Computed values

We ran r²SCAN with spin–orbit coupling + Boltzmann transport with a constant mean free path on ThCr2Si2-type SrCo2Si2 (space group I4/mmm) (r2SCAN structure) (remark: the same calculation in r2SCAN missed its lab check; the mean Hall coefficient's sign depends on the scattering that is assumed) and found that its ordinary weak-field Hall coefficient at 295 K (negative if electron-like) (field along a) is 3.18 ×10⁻¹⁰ m³/C, its ordinary weak-field Hall coefficient at 295 K (negative if electron-like) (field along c) is -7.99 ×10⁻¹⁰ m³/C and its ordinary weak-field Hall coefficient at 295 K (negative if electron-like) (averaged over directions) is -0.543 ×10⁻¹⁰ m³/C.

When the gas-phase dissociative electron attachment e⁻ + ZnMe(NSi2H6) → ZnMe + NSi2H6⁻ is calculated with PBE0-D3(BJ)//ωB97X-D3(BJ) (remark: not checked against measurements), the thermochemical threshold energy at 0 K is 1.07 eV.